Calculated properties

[rVV10] Ga2NiRh3 in #164: N(E) within ~0.2 eV of EF = 0.831 states/eV per atom, DOS spin polarization near EF = -41.20 %, maximum site-projected spin moment = 0.668 Bohr magnetons
[HSE06 hybrid DFT] MgGe5 in #189: N(E) within ~0.2 eV of EF = 0.407 states/eV per atom
[r2SCAN meta-GGA] SbB3P2As2 in #156: N(E) within ~0.2 eV of EF = 0.111 states/eV per atom
[DFT (PBEsol)] AgPt2Pd2La in #44: N(E) within ~0.2 eV of EF = 0.748 states/eV per atom, polycrystalline shear modulus in the Voigt-Reuss-Hill approximation = 60.47 GPa, E_Hill = 161.0 GPa, VRH Poisson's ratio = 0.331, longitudinal sound speed in the polycrystalline material = 4.276 km/s, S-wave velocity of the polycrystalline material = 2.147 km/s
[LAK] NiCoZrSi2 in #119: N(E) within ~0.2 eV of EF = 0.349 states/eV per atom, DOS spin polarization near EF = 9.76 %, maximum site-projected spin moment = 1.182 Bohr magnetons
[r2SCAN meta-GGA] ZnHfTi2 in #139: N(E) within ~0.2 eV of EF = 0.912 states/eV per atom, mean carrier speed at the Fermi energy = 2.256 10⁵ m/s, directionally averaged bare plasma frequency = 2.678 eV, bare in-plane plasma frequency ωp,ab = 2.710 eV, free-carrier plasma energy in the c direction = 2.612 eV, ⟨ρλ⟩ (orientational average) = 19.64 10⁻¹⁶ Ω m²
[HSE06 hybrid DFT] IrBa2O4 in #139, -0.5% uniaxial strain parallel to [110]: N(E) within ~0.2 eV of EF = 0.392 states/eV per atom, energy difference ΔE with respect to the unstrained lattice = 0.230 meV per atom, stress along the uniaxial loading direction (positive for tension) = -0.915 GPa
[PBEsol+SOC] NbVMo2 in Fm-3m: N(E) within ~0.2 eV of EF = 0.685 states/eV per atom
[DFT-LDA] IrCo3Nb4 in #139, -4.5% [110] uniaxial strain, lateral dimensions fixed: N(E) within ~0.2 eV of EF = 0.872 states/eV per atom, energy difference ΔE with respect to the unstrained lattice = 27.73 meV per atom, stress along the uniaxial loading direction (positive for tension) = -14.85 GPa
[DFT-LDA] Hf2S2SeTe in #156: N(E) within ~0.2 eV of EF = 0.234 states/eV per atom
[r2SCAN meta-GGA] InB2AsSb2 in #156: N(E) within ~0.2 eV of EF = 0.255 states/eV per atom
[GAM] Al4N3Sb in Pm (remark: doubtful: it relaxed to a cell whose proportions differ from the given one's by over 8%): N(E) within ~0.2 eV of EF = 0.251 states/eV per atom
[r2SCAN meta-GGA] CdGeAs2 in #115: N(E) within ~0.2 eV of EF = 0.122 states/eV per atom, polycrystalline shear modulus in the Voigt-Reuss-Hill approximation = 26.14 GPa, E_Hill = 68.56 GPa, C11 = 93.24 GPa, C12 = 35.83 GPa, C13 = 47.69 GPa; vs measured: CdGeAs2 (I-42d): shear modulus = 28 GPa, Young's modulus = 76 GPa
[DFT (PBEsol)] Co2KAs2 in #139: N(E) within ~0.2 eV of EF = 0.444 states/eV per atom, directionally averaged bare plasma frequency = 3.177 eV, bare in-plane plasma frequency ωp,ab = 3.669 eV, free-carrier plasma energy in the c direction = 1.832 eV, ⟨ρλ⟩ (orientational average) = 21.98 10⁻¹⁶ Ω m², bulk resistivity × MFP, basal plane = 16.15 10⁻¹⁶ Ω m²
[HSE06 hybrid DFT] GaRhSr in #129, +0.75% (001) biaxial strain: N(E) within ~0.2 eV of EF = 0.151 states/eV per atom, energy difference ΔE with respect to the unstrained lattice = 1.036 meV per atom, mean in-plane stress σ∥ (positive = tensile) = 1.041 GPa
[WC] RhAl3 in Pm-3n: N(E) within ~0.2 eV of EF = 0.172 states/eV per atom
[BEEF-vdW] AlZnCu4Zr2 in #164, keeping the Zr2Ni4ZnAl lattice: N(E) within ~0.2 eV of EF = 0.521 states/eV per atom
[optB86b-vdW] Cu2LaSi3 in #191: N(E) within ~0.2 eV of EF = 0.314 states/eV per atom
[r2SCAN+D3(BJ)] SnPd5Se2 in #139, -3% (001) biaxial strain: N(E) within ~0.2 eV of EF = 0.322 states/eV per atom, energy difference ΔE with respect to the unstrained lattice = 16.85 meV per atom, mean in-plane stress σ∥ (positive = tensile) = -5.777 GPa
[rVV10] 2H-VSe2 in P63/mmc (remark: doubtful): N(E) within ~0.2 eV of EF = 0.292 states/eV per atom
[LDA (VWN)] MnTa3 in #123: N(E) within ~0.2 eV of EF = 1.008 states/eV per atom, mean carrier speed at the Fermi energy = 4.493 10⁵ m/s
[TPSS] ZrIr2As2 in I4/mmm, on the lattice of ZrCo2As2: N(E) within ~0.2 eV of EF = 0.669 states/eV per atom
[DFT (PBEsol)] Ti4ZnInO2 in P-6m2, +2.4% biaxial strain in the (10-10) plane: N(E) within ~0.2 eV of EF = 0.666 states/eV per atom, energy difference ΔE with respect to the unstrained lattice = 12.01 meV per atom, mean in-plane stress σ∥ (positive = tensile) = 5.972 GPa
[DFT-LDA] MoZr2B6 in #191: N(E) within ~0.2 eV of EF = 0.436 states/eV per atom
[HSE06 hybrid DFT] Zn2IrSc in #139: N(E) within ~0.2 eV of EF = 0.260 states/eV per atom, mean carrier speed at the Fermi energy = 8.613 10⁵ m/s
[DFT-LDA] GaNiRhZr in #216: N(E) within ~0.2 eV of EF = 0.744 states/eV per atom, mean carrier speed at the Fermi energy = 3.465 10⁵ m/s
[r2SCAN meta-GGA] MgY3N in Pm-3m, +3% biaxial strain in the (001) plane, other dimensions held (remark: doubtful: the average over energy may be far from the value at the Fermi level itself, and can even change the other way): N(E) within ~0.2 eV of EF = 0.908 states/eV per atom
[DFT-LDA] MoPtNi2 in I4/mmm: N(E) within ~0.2 eV of EF = 0.818 states/eV per atom, mean carrier speed at the Fermi energy = 3.410 10⁵ m/s
[HSE06 hybrid DFT] SnZr2Mg in #139: N(E) within ~0.2 eV of EF = 0.459 states/eV per atom, mean carrier speed at the Fermi energy = 5.314 10⁵ m/s, polycrystalline shear modulus in the Voigt-Reuss-Hill approximation = 55.86 GPa, E_Hill = 139.9 GPa, C11 = 141.1 GPa, C12 = 77.81 GPa
[r2SCAN+SOC] NiMn2Co in #123 (remark: not the ground state): N(E) within ~0.2 eV of EF = 1.193 states/eV per atom, maximum site-projected spin moment = 3.156 Bohr magnetons, largest magnitude of the atomic orbital moment μL = 0.051 Bohr magnetons
[r2SCAN+SOC] Ti2CuAs3 in #115, keeping the CuHf2As3 lattice: N(E) within ~0.2 eV of EF = 0.538 states/eV per atom
[DFT-LDA] Cd5Se4Te in #12: N(E) within ~0.2 eV of EF = 0.278 states/eV per atom